Computed values

* AuPtW (I4mm, #107): PBEsol lowest q = 0 optical phonon frequency ν_opt (minus sign if imaginary) 87.91 cm^-1, phonon resistivity ρ_ph perpendicular to c at room temperature 16.30 micro-ohm cm, phonon-limited resistivity along the c axis at room temperature 16.03 micro-ohm cm, electron-phonon coupling constant λ 0.462, electron mean free path λ (300 K) 7.758 nm
* Al4InZn3La2 (Amm2, #38): HSE06 lowest q = 0 optical phonon frequency ν_opt (minus sign if imaginary) 74.66 cm^-1
* PtCu3 (Pm-3m), +1.2% biaxial strain in the (001) plane: SevenNet-0 (machine-learned potential) lowest q = 0 optical phonon frequency ν_opt (minus sign if imaginary) 105.0 cm^-1
* Ca3BBiO3 (P63/mmc, #194): MACE-MPA-0+D3(BJ) (machine-learned potential) lowest q = 0 optical phonon frequency ν_opt (minus sign if imaginary) 55.72 cm^-1
* GaZr2Si2 (C2/c, #15): PBEsol lowest q = 0 optical phonon frequency ν_opt (minus sign if imaginary) 103.6 cm^-1, electron-phonon coupling constant λ 0.518, electron mean free path λ (300 K) 4.458 nm
* MgGePAs (I212121, #24): PET-MAD-S 1.6 (machine-learned potential) lowest q = 0 optical phonon frequency ν_opt (minus sign if imaginary) 95.29 cm^-1
* Ta2Nb2CN (P-3m1): HSE06 lowest q = 0 optical phonon frequency ν_opt (minus sign if imaginary) 78.60 cm^-1
* IrPt2Al2 (P-3m1): vdW-DF-cx lowest q = 0 optical phonon frequency ν_opt (minus sign if imaginary) 114.0 cm^-1
* Pb6SSeTe4 (P3m1, #156): rVV10 lowest q = 0 optical phonon frequency ν_opt (minus sign if imaginary) 21.69 cm^-1
* PbLi3 (Fm-3m, #225), under 3 GPa: r²SCAN lowest q = 0 optical phonon frequency ν_opt (minus sign if imaginary) 223.0 cm^-1
* AlGaIn2Te4 (C2, #5): PET-MAD-S 1.6 (machine-learned potential) lowest q = 0 optical phonon frequency ν_opt (minus sign if imaginary) 29.63 cm^-1
* GaIn3As3Sb (Pmm2, #25): PET-MAD-S 1.6 (machine-learned potential) lowest q = 0 optical phonon frequency ν_opt (minus sign if imaginary) 45.86 cm^-1